Within HSE06, In8N7As [Fmm2] is found to have a calculated band gap Eg of 0.00 eV.

Within PBE0@PBE, ordered W0.5Mo0.5O3 [P21] (+2% biaxial strain in the (001) plane) is found to have a calculated band gap Eg of 3.51 eV.

Within PBE0@PBE, wurtzite AlN [P63mc] (+3% biaxial strain in the (0001) plane, other dimensions held) is found to have a calculated band gap Eg of 5.53 eV. In experiments on unstrained AlN (wurtzite, P63mc), the band gap is 6.2 eV (300 K, direct).

GaAlN2 [P3m1] (+1% biaxial strain in the (0001) plane) was studied in HSE06, where its calculated band gap Eg equals 4.04 eV.